Calculated properties

Compound; Space group; Case; Functional; Remark; Result; lab value
B2 RhAl; #221; -1% biaxial strain in the (111) plane; DFT-HSE06; -; "electronic density of states near the Fermi level (within about 0.2 eV) 0.170 states/eV per atom; mean Fermi speed 8.045 10⁵ m/s; elastic strain energy 3.300 meV/atom; mean in-plane normal stress in the tension-positive convention -4.216 GPa"; -
MgTi3C; Pm-3m; -; DFT (LDA); -; "electronic density of states near the Fermi level (within about 0.2 eV) 0.602 states/eV per atom; isotropic shear modulus μ (Hill approximation) 106.2 GPa; Hill Young's modulus EH 257.3 GPa; C11 321.5 GPa; C12 61.98 GPa; C44 92.87 GPa"; -
MgScZr; #129; -; optB88-vdW; -; electronic density of states near the Fermi level (within about 0.2 eV) 0.905 states/eV per atom; -
Mg2PtAl; P63/mmc; -; DFT-PBEsol; -; atomic volume 17.6 A^3/atom; -
Cs4AgI3; #65; at 4 GPa; DFT-PBEsol; -; "lowest zone-center optical phonon frequency (negative if imaginary) -32.81 1/cm; mean electronic dielectric constant ε∞ 4.302; isotropically averaged refractive index n(λ → ∞) 2.074"; -
Rb2CdF6; #225; -; AM05; doubtful: a missing or small moment may come from starting with too little spin, or none; electronic density of states near the Fermi level (within about 0.2 eV) 1.046 states/eV per atom; -
Be2F3I; Cm; -; rVV10; -; bulk modulus B 14 GPa; -
MnW3V8; #115; -; SevenNet-0 (machine-learned potential); -; "aggregate shear-wave velocity VS 1.735 km s⁻¹; Debye temperature from elastic constants 243.8 K"; -
elpasolite Cs2AgBiCl6; -; -2.4% biaxial strain in the (001) plane; mBEEF; -; "elastic strain energy 4.868 meV/atom; mean in-plane normal stress in the tension-positive convention -1.015 GPa"; -
CsRbTe; #131; -; DFT-PBEsol; -; static k value 6.3; -
In4AlPAs4; Imm2; -; r²SCAN+D4; without LO-TO splitting; highest-frequency Γ mode without LO–TO splitting 356 1/cm; -
Pt2S2SeTe; #6; -; r²SCAN+D3(BJ); -; formation energy -0.44 eV per atom; -
Cd3STe2; #44; -2% biaxial strain in the (001) plane; AM05; -; lowest zone-center optical phonon frequency (negative if imaginary) 30.68 1/cm; -
Mo5NbRh2; #115; -; DFT-r2SCAN; -; atomic volume 15.5 A^3/atom; -
GeSi5; #44; -; MACE-MPA-0 (machine-learned potential); -; atomic volume 20.9 A^3/atom; -
Zn4S3Te; #115; -; PET-OMat-S (machine-learned potential); -; "Tr(κL)/3 at 300 K 8.867 W/mK; basal-plane (⊥ c) lattice thermal conductivity at T = 300 K 10.07 W/mK; c-axis lattice thermal conductivity at 300 K 6.458 W/mK; isotopically pure lattice thermal conductivity κ_pure at 300 K, averaged over x, y and z 9.217 W/mK"; -
Ba2Cu2HfS5; #12; -; MACE-MPA-0 (machine-learned potential); -; atomic volume 22.8 A^3/atom; -
TaTiVN3; #174; -; DFT-r2SCAN; -; "electronic density of states near the Fermi level (within about 0.2 eV) 0.241 states/eV per atom; direction-averaged ωp 3.177 eV; intraband plasma energy for polarisation parallel to the basal plane 2.694 eV; Drude plasma energy ħω_p along the c axis 3.970 eV; directionally averaged resistivity–mean free path product 21.73 10⁻¹⁶ Ω m²; ρ0λ within the basal plane 28.95 10⁻¹⁶ Ω m²"; -
MoGe; #198; -; PBEsol+SOC; -; electronic density of states near the Fermi level (within about 0.2 eV) 0.725 states/eV per atom; -
HfMoP; #189; -; WC; -; formation energy -1.04 eV per atom; -
SnPb3; #160; -; DFT-PBEsol; -; "crystallographic density Dx 7.753 g/cm3; nearest-neighbor distance averaged over all atoms 2.940 Å; length of lattice vector a 4.814 Å; length of lattice vector c 47.39 Å; avg. distance from Pb to its 4 NNs 2.961 Å"; -
K2MgCdSb2; P-4m2; -; DFT-PBEsol; -; "isotropic shear modulus μ (Hill approximation) 14.68 GPa; Hill Young's modulus EH 36.78 GPa; C11 57.26 GPa; C12 8.18 GPa; C13 14.21 GPa"; -
Mg2NiAg; #225; -; PET-OMAD-S (machine-learned potential); -; atomic volume 15.7 A^3/atom; -
In2Al3As4Sb; R3m; -; DFT-r2SCAN; -; "length of lattice vector a 4.207 Å; length of lattice vector c 51.49 Å; crystallographic density Dx 4.620 g/cm3; nearest-neighbor distance averaged over all atoms 2.508 Å"; -
MoSi2-type Au2Al; -; +1% biaxial strain in the (001) plane; HSE12; -; lowest zone-center optical phonon frequency (negative if imaginary) 88.91 1/cm; -
Ti3Ir2PtAl3; #189; -; DFT (LDA); without LO-TO splitting; highest-frequency Γ mode without LO–TO splitting 391 1/cm; -
BaSnS2; #6; -; AM05; -; formation energy -1.26 eV per atom; -
Li2Ga2S2TeSe; #5; -; DFT-r2SCAN; -; atomic volume 23.0 A^3/atom; -
Au2CrO2; P-3m1; -0.5% biaxial strain in the (0001) plane; DFT-HSE06; doubtful: the k-mesh, or the interpolation on it, may be too coarse; net magnetization 0.59 μB per atom; -
Bi2InTe3SeCl; #8; -; DFT-PBEsol; -; Debye temperature from elastic constants 137.8 K; -
OsSi2; #225; -; AM05; -; formation energy -0.17 eV per atom; OsSi2 (Cmce): formation enthalpy = -24.6 kcal/mol (298 K)
K2CdSiSe4; #121; -; DFT-PBEsol; -; "isotropic shear modulus μ (Hill approximation) 12.38 GPa; Hill Young's modulus EH 31.75 GPa; C11 40.93 GPa; C12 13.51 GPa; C13 10.22 GPa"; -